DFT results

According to LAK on r2SCAN geometries, W-substituted β-Ga2O3 (C2/m, W on Ga sites, W/(W+Ga) = 8.33 at.%, 3.2×10²¹ cm⁻³) (neutral dopant in a periodic supercell, site coordinated by 6 O, undoped r2SCAN lattice parameters, Cs site symmetry, without SOC) (remark: not checked against measurements) has a calculated mean energy of the majority-spin in-gap impurity band above the valence band maximum of 3.08 eV, a calculated onset of the in-gap majority-spin impurity band (VBM set to zero) of 2.90 eV, a calculated upper limit of the majority-spin band of impurity gap states above the valence-band maximum (VBM) of 3.19 eV, a filling fraction of the dopant-induced majority-spin band in the gap of 100 %, a projection of the spin-up (majority) in-gap impurity band onto the W atom of 81 % and a weight of the majority-spin in-gap impurity band on the neighbors of W of 10 %.

According to TASK on r2SCAN geometries, InP (F-43m) with O replacing 1.56% of the P atoms (3.1×10²⁰ cm⁻³) (neutral dopants in a periodic supercell, lattice constants fixed at the undoped r2SCAN+rVV10 values, without SOC) (remark: not checked against measurements; its carriers are neither clearly free nor bound) has a calculated mean energy of the majority-spin in-gap impurity band above the valence band maximum of 1.20 eV, a calculated onset of the in-gap majority-spin impurity band (VBM set to zero) of 0.79 eV, a calculated upper limit of the majority-spin band of impurity gap states above the valence-band maximum (VBM) of 1.30 eV, a filling fraction of the dopant-induced majority-spin band in the gap of 96 %, a projection of the spin-up (majority) in-gap impurity band onto the O atom of 8 % and a weight of the majority-spin in-gap impurity band on the neighbors of O of 36 %.

According to HSE06 on r2SCAN geometries, 3C-SiC (F-43m) with N on 6.25% of the Si sites (3.0×10²¹ cm⁻³) (periodic array of neutral dopants, at the undoped r2SCAN lattice, site symmetry 3m, no spin-orbit coupling) (remark: not checked against measurements; the valence band edge is ill-defined) has a calculated mean energy of the majority-spin in-gap impurity band above the valence band maximum of 1.00 eV, a calculated onset of the in-gap majority-spin impurity band (VBM set to zero) of 0.63 eV, a calculated upper limit of the majority-spin band of impurity gap states above the valence-band maximum (VBM) of 1.18 eV, a filling fraction of the dopant-induced majority-spin band in the gap of 100 %, a projection of the spin-up (majority) in-gap impurity band onto the N atom of 35 % and a weight of the majority-spin in-gap impurity band on the neighbors of N of 33 %.

At the TASK on r2SCAN geometries level, InGaZnO4 (R3m) with W on 11.1% of the Ga sites (1.4×10²¹ cm⁻³) (crystal with Ga and Zn in separate layers, periodic array of neutral dopants, at the undoped r2SCAN lattice, site symmetry m, no spin-orbit coupling) (remark: not checked against measurements; another form is close in energy, and other methods may prefer it) shows a calculated mean energy of the majority-spin in-gap impurity band above the valence band maximum of 2.48 eV, a calculated onset of the in-gap majority-spin impurity band (VBM set to zero) of 2.46 eV, a calculated upper limit of the majority-spin band of impurity gap states above the valence-band maximum (VBM) of 2.49 eV, a filling fraction of the dopant-induced majority-spin band in the gap of 100 %, a projection of the spin-up (majority) in-gap impurity band onto the W atom of 71 % and a weight of the majority-spin in-gap impurity band on the neighbors of W of 20 %.

According to TASK on r2SCAN geometries, InP (F-43m) with Ge on 6.25% of the In sites (1.2×10²¹ cm⁻³) (periodic array of neutral dopants, at the undoped r2SCAN+rVV10 lattice, no spin-orbit coupling) (remark: not checked against measurements; its carriers are neither clearly free nor bound) has a calculated mean energy of the majority-spin in-gap impurity band above the valence band maximum of 1.84 eV, a calculated onset of the in-gap majority-spin impurity band (VBM set to zero) of 1.36 eV, a calculated upper limit of the majority-spin band of impurity gap states above the valence-band maximum (VBM) of 1.96 eV, a filling fraction of the dopant-induced majority-spin band in the gap of 91 %, a projection of the spin-up (majority) in-gap impurity band onto the Ge atom of 25 % and a weight of the majority-spin in-gap impurity band on the neighbors of Ge of 41 %.

At the r²SCAN level, 4H-SiC (P63mc) at a substitutional B doping level of 7.6×10²⁰/cm³ (1.56% of C lattice sites) (charge-neutral periodic doping, quasicubic site bonded to 4 silicon atoms, cell fixed to the undoped r2SCAN lattice, dopant site symmetry 3m, no spin-orbit interaction) (remark: not checked against measurements; another form is close in energy, and other methods may prefer it; its carriers are neither clearly free nor bound; the valence band edge is ill-defined) shows a calculated mean energy of the majority-spin in-gap impurity band above the valence band maximum of 0.09 eV, a calculated onset of the in-gap majority-spin impurity band (VBM set to zero) of -0.01 eV, a calculated upper limit of the majority-spin band of impurity gap states above the valence-band maximum (VBM) of 0.22 eV, a filling fraction of the dopant-induced majority-spin band in the gap of 66 %, a projection of the spin-up (majority) in-gap impurity band onto the B atom of 15 % and a weight of the majority-spin in-gap impurity band on the neighbors of B of 14 %.

According to r²SCAN, 4H-SiC (space group P6₃mc) in which N replaces 2.78% of the Si atoms (1.3×10²¹ cm⁻³) (neutral impurity under periodic boundary conditions, cubic-like (k) site surrounded by 4 C, site-symmetry group m (Cs), cell held at the undoped r2SCAN lattice, without spin-orbit coupling) (remark: not checked against measurements; another form is close in energy, and other methods may prefer it; the valence band edge is ill-defined) has a calculated mean energy of the majority-spin in-gap impurity band above the valence band maximum of 0.94 eV, a calculated onset of the in-gap majority-spin impurity band (VBM set to zero) of 0.67 eV, a calculated upper limit of the majority-spin band of impurity gap states above the valence-band maximum (VBM) of 1.14 eV, a filling fraction of the dopant-induced majority-spin band in the gap of 100 %, a projection of the spin-up (majority) in-gap impurity band onto the N atom of 35 % and a weight of the majority-spin in-gap impurity band on the neighbors of N of 31 %.

According to TASK on r2SCAN geometries, β-Ga2O3 (C2/m) containing Ti_Ga defects at 9.5×10²⁰ cm⁻³ (2.5% of all Ga sites) (r2SCAN cell dimensions of the dopant-free crystal, periodic neutral dopants on 6-coordinate sites with O ligands, spin-orbit effects excluded) (remark: not checked against measurements) has a calculated mean energy of the majority-spin in-gap impurity band above the valence band maximum of 3.93 eV, a calculated onset of the in-gap majority-spin impurity band (VBM set to zero) of 3.92 eV, a calculated upper limit of the majority-spin band of impurity gap states above the valence-band maximum (VBM) of 3.93 eV, a filling fraction of the dopant-induced majority-spin band in the gap of 99 %, a projection of the spin-up (majority) in-gap impurity band onto the Ti atom of 89 % and a weight of the majority-spin in-gap impurity band on the neighbors of Ti of 5 %.

According to HSE06 on r2SCAN geometries, SiGe (F-43m) with N on 6.25% of the Si sites (1.5×10²¹ cm⁻³) (ordered alloy, periodic array of neutral dopants, at the undoped r2SCAN lattice, no spin-orbit coupling) (remark: not checked against measurements; its carriers are neither clearly free nor bound) has a calculated mean energy of the majority-spin in-gap impurity band above the valence band maximum of 0.69 eV, a calculated onset of the in-gap majority-spin impurity band (VBM set to zero) of 0.11 eV, a calculated upper limit of the majority-spin band of impurity gap states above the valence-band maximum (VBM) of 0.89 eV, a filling fraction of the dopant-induced majority-spin band in the gap of 74 %, a projection of the spin-up (majority) in-gap impurity band onto the N atom of 13 % and a weight of the majority-spin in-gap impurity band on the neighbors of N of 38 %.

According to r²SCAN, 4H-SiC (space group P6₃mc) in which Al replaces 2.08% of the C atoms (1.0×10²¹ cm⁻³) (ordered array of neutral impurities on hexagonal (h) sites, 4 nearest-neighbor Si, pure host's r2SCAN lattice, local symmetry 3m, spin-orbit coupling neglected) (remark: not checked against measurements; another form is close in energy, and other methods may prefer it; the valence band edge is ill-defined) has a calculated mean energy of the majority-spin in-gap impurity band above the valence band maximum of 0.82 eV, a calculated onset of the in-gap majority-spin impurity band (VBM set to zero) of 0.73 eV, a calculated upper limit of the majority-spin band of impurity gap states above the valence-band maximum (VBM) of 0.92 eV, a filling fraction of the dopant-induced majority-spin band in the gap of 100 %, a projection of the spin-up (majority) in-gap impurity band onto the Al atom of 19 % and a weight of the majority-spin in-gap impurity band on the neighbors of Al of 29 %.